First-principles data

Calculations on Ga5P2As2Sb (space group R3m) with r²SCAN yield a lowest Γ-point phonon frequency excluding acoustic modes (imaginary reported as negative) of 41.70 cm^-1, a κl,avg (300 K) of 22.82 W/(m K), a κL perpendicular to c at 300 K of 27.04 W/(m K) and a mean κ_lat of the monoisotopic crystal at T = 300 K of 23.38 W/(m K).

With HSE, we obtain for Ti₂NbNi (space group P4/mmm) (remark: without LO-TO splitting) an ω_max(Γ) of 291 cm^-1.